First-principles data

| Formula | Case | Method | Remark | ⁶⁷Zn quadrupole coupling C_Q (eQV_zz/h) [MHz] | Quadrupolar asymmetry parameter η$_{Q}$ |
|---|---|---|---|---|---|
| amorphous InGaZnO$_{4}$ | Zn atom (bonded to 4 O; 3.09 Å from the defect) at interstitial H (charge +1; as a hydroxyl; nearest metals Ga at 2.4 Å, Zn at 2.6 Å, Ga at 2.6 Å, Ga at 3.1 Å and Zn at 3.1 Å) | r²SCAN | such values missed their lab check; a learned potential made the glass | -17.9 | 0.76 |